DFT results

parallel bilayer of GaSe-type AlS on GaS in AbbA CaaC stacking, stacking listed bottom to top, anions in uppercase, layers strained to a common in-plane lattice constant
functional: HSE06 on r2SCAN+rVV10 geometries
remark: not checked against measurements
calculated band gap: 2.59 eV

Pca2₁ ZrO₂ with 3.12% V on cation sites and 1.56% N on anion sites, stress-free, Zr₃₁VO₆₃N SQS supercell, one configuration
functional: HSE06 on r2SCAN+rVV10 geometries
remark: not checked against measurements
calculated band gap (counting any defect levels): 3.80 eV

Gd-doped, O-deficient tetragonal HfO₂ (P42/nmc) with Gd on 12.5% of cation sites and compensating vacancies on 3.12% of O sites, lattice-matched to the polar phase's (111) plane under +2% biaxial strain, own minimum-energy orientation, cation disorder from a single Hf₂₈Gd₄O₆₂ SQS
functional: HSE06 on r2SCAN+rVV10 geometries
remark: not checked against measurements; the tetragonal cell is distorted, and is tetragonal only on average; 4f levels left out
calculated band gap (counting any defect levels): 5.87 eV

wurtzite Zn0.67Mg0.33O with Al on 4.17% of the cation sites and compensating vacancies on 2.08% of the cation sites, stress-free, one quasi-random Zn29Mg16Al2O48 cell, lowest unconstrained path found for polarization reversal in 48 formula units
functional: HSE06 on r2SCAN+rVV10 geometries
calculated band gap (at the transition state): 3.33 eV

perovskite CaTiO3 with 1 Zn for Ti and 1 O vacancy in 8 formula units, lowest arrangement found, stress-free, space group P1
functional: DD-PBE0 on r2SCAN+rVV10 geometries
remark: not checked against measurements
calculated band gap: 3.27 eV

monoclinic (P21/c) ZrO2 with N on 1.56% of the anion sites and Cl on 1.56% of the anion sites, stress-free, Zr32O62NCl cell
functional: HSE06 on r2SCAN+rVV10 geometries
remark: not checked against measurements
calculated band gap (counting any defect levels): 4.94 eV

layer-ordered wurtzite AlN with Y on 8.33% of cation sites, filling one basal plane after the next adjacent one, relaxed lattice, Al₄₄Y₄N₄₈ simulation cell
functional: HSE06 on r2SCAN+rVV10 geometries
remark: this method missed its lab check
calculated band gap (counting any defect levels): 4.56 eV

ZB GaN containing 12.5% magnesium and 12.5% tin (cation basis), stress-free, Ga₃₆Mg₆Sn₆N₄₈ SQS supercell, one configuration
functional: PBEsol
remark: the same calculation in HSE06 missed its lab check
calculated band gap (counting any defect levels): 0.99 eV

CaTiO₃ perovskite with 2 Bi on Ca sites and 1 calcium vacancy per 8 f.u., cell relaxed to zero stress, most favorable configuration found, in space group Pm
functional: PBEsol
remark: not checked against measurements
calculated band gap: 1.98 eV

bilayer GaSe (parallel, AbbA BccB stacking), 8 GPa pressure applied perpendicular to the layers, first letter is the lowest site, anion sites in capitals
functional: HSE06 on r2SCAN+rVV10 geometries
remark: not checked against measurements
calculated band gap: 1.97 eV

Hf₀.₅Zr₀.₅O₂ in the orthorhombic Pbcn structure with 6.25% Y and 6.25% Ta substitution on the cation sublattice, lattice-matched to the polar phase's (001) plane under 0% biaxial strain, own minimum-energy orientation, cation disorder from a single Hf₁₄Zr₁₄Y₂Ta₂O₆₄ SQS
functional: HSE06 on r2SCAN+rVV10 geometries
remark: not checked against measurements
calculated band gap (counting any defect levels): 5.77 eV

P-doped wurtzite Al₀.₇₅Sc₀.₂₅N (4.17% anion substitution), fully relaxed, one Al₃₆Sc₁₂P₂N₄₆ SQS, lowest unconstrained polarization switching pathway found for 48 f.u.
functional: HSE06 on r2SCAN+rVV10 geometries
calculated band gap (at the transition state): 3.66 eV

wurtzite GaN with Mg on 16.7% of the cation sites and Ge on 16.7% of the cation sites, stress-free, one quasi-random Ga32Mg8Ge8N48 cell, uniform polarization reversal through the layered hexagonal structure
functional: HSE06 on r2SCAN+rVV10 geometries
calculated band gap (at the transition state): 2.26 eV

wurtzite GaN with Nd on 25% of the cation sites, stress-free, one quasi-random Ga36Nd12N48 cell, uniform polarization reversal through the layered hexagonal structure
functional: HSE06 on r2SCAN+rVV10 geometries
remark: 4f levels left out
calculated band gap (at the transition state): 1.99 eV

bilayer of H-WSeTe (Se-W-Te from the bottom) on H-WSeTe (Te-W-Se from the bottom) in AbA CbC stacking, stacking notation starts at the bottom, capitals mark anions
functional: HSE06 on r2SCAN+rVV10 geometries
remark: not checked against measurements
calculated band gap: 1.35 eV

antipolar orthorhombic (Pbca) HfO2 with Ti on 6.25% of the cation sites, clamped to the polar phase's (001) plane at 0% biaxial strain, in its own lowest orientation, one quasi-random Hf30Ti2O64 cell
functional: HSE06 on r2SCAN+rVV10 geometries
remark: not checked against measurements
calculated band gap (counting any defect levels): 4.70 eV